The reaction TiCl3* → TiCl2* + Cl* (further dissociation; following TiCl4 → TiCl3* + Cl*; the grafted Ti is bonded to two O of the surface) on clean monoclinic HfO2(-111) (1.31 nm² supercell) was studied in rev-vdW-DF2//r2SCAN+rVV10 (remark: not checked against measurements), where its activation energy equals 0.07 eV and its activation energy for the back reaction equals 0.14 eV.